Simulation summary

amorphous InGaZnO4 (cooled at 270 K/ps), Ga atom (bonded to 5 O; 3.66 Å from the defect) at an O vacancy (charge 0; the missing O was bonded to 1 In and 3 Zn; nearest metals In at 1.4 Å, Zn at 1.7 Å, Zn at 2.1 Å, Zn at 2.4 Å and Ga at 3.7 Å)
functional: LAK on r2SCAN geometries
remark: such values missed their lab check; a learned potential made the glass; the sign means little, as η is near 1
nuclear quadrupole coupling constant C_Q of ⁷¹Ga: 15.3 MHz